Q: What does LDA on r²SCAN+rVV10 geometries give for a short-circuited Rh(111)/Hf0.5Zr0.5O2(111)/Rh(111) capacitor with the film in the ferroelectric Pca2_1 phase (6 cation planes thick, ordered alloy, fcc Rh strained to fit the film, abrupt single-domain model, polarization counted from cubic fluorite, with 1/2 O removed and 1/2 F added for each outermost cation at its top interface, polarized away from the top interface) (remark: the same calculation in HSE06 missed its lab check)?
A: The electron barrier (interface that the polarization points away from) is 1.45 eV, the electron barrier (interface that the polarization points toward) is 1.83 eV, the hole barrier (interface that the polarization points away from) is 2.49 eV and the hole barrier (interface that the polarization points toward) is 2.11 eV.

Q: What does TASK on r²SCAN+rVV10 geometries give for a ferroelectric Pca2_1 Hf0.5Zr0.5O2(001) film sandwiched between Ti-terminated TiN(111) electrodes under short-circuit conditions (8 cation planes thick, ordered alloy, rock-salt TiN strained to fit the film, abrupt single-domain model, polarization counted from cubic fluorite, with Pt in place of the metal of the electrode's first plane at its top interface, polarized away from the top interface) (remark: the same calculation in HSE06 missed its lab check; an electrode reconstructed; the film became distorted at an interface)?
A: The electron barrier (interface that the polarization points away from) is 3.02 eV, the electron barrier (interface that the polarization points toward) is 0.76 eV, the hole barrier (interface that the polarization points away from) is 2.29 eV and the hole barrier (interface that the polarization points toward) is 4.55 eV.

Task: estimate the PBEsol with a finer k-mesh on r²SCAN+rVV10 geometries result for a short-circuited TiN(111)/Al0.67Sc0.33N(0001)/TiN(111) capacitor with a wurtzite film and Ti-terminated electrodes (8 cation planes thick, ordered alloy with zigzag chains of the rarer cation, rock-salt TiN strained to fit the film, abrupt single-domain model, with Ta in place of the metal of the electrode's first plane at its top interface, polarized away from the top interface) (remark: the same calculation in HSE06 missed its lab check; the electrode is strained by up to 5.6%; an electrode reconstructed).
Answer: electron barrier (interface that the polarization points away from) 0.55 eV, electron barrier (interface that the polarization points toward) 1.45 eV, hole barrier (interface that the polarization points away from) 2.35 eV and hole barrier (interface that the polarization points toward) 1.45 eV

Q: What does TASK on r²SCAN+rVV10 geometries give for a short-circuited Pt(111)/Hf0.5Zr0.5O2(111)/Pt(111) capacitor with the film in the ferroelectric Pca2_1 phase (6 cation planes thick, ordered alloy, fcc Pt strained to fit the film, abrupt single-domain model, polarization counted from cubic fluorite, with Ta in place of all the outermost cations and 1/2 O added for each outermost cation at its top interface, polarized toward the top interface) (remark: the same calculation in HSE06 missed its lab check; an electrode reconstructed)?
A: The electron barrier (interface that the polarization points away from) is 2.72 eV, the electron barrier (interface that the polarization points toward) is 2.39 eV, the hole barrier (interface that the polarization points away from) is 2.60 eV and the hole barrier (interface that the polarization points toward) is 2.92 eV.

Q: What does HSE06 band edges on the r²SCAN+rVV10 line-up give for ferroelectric orthorhombic (Pca2_1) Hf0.5Zr0.5O2(001) sandwiched between RuAl(110) electrodes under short-circuit conditions (8 cation planes thick, ordered alloy, CsCl-type RuAl strained to fit the film, abrupt single-domain model, polarization counted from cubic fluorite, with 1/2 N added for each outermost cation at its top interface, polarized toward the top interface) (remark: this method missed its lab check)?
A: The electron barrier (interface that the polarization points away from) is 2.04 eV, the electron barrier (interface that the polarization points toward) is 1.81 eV, the hole barrier (interface that the polarization points away from) is 3.74 eV and the hole barrier (interface that the polarization points toward) is 3.97 eV.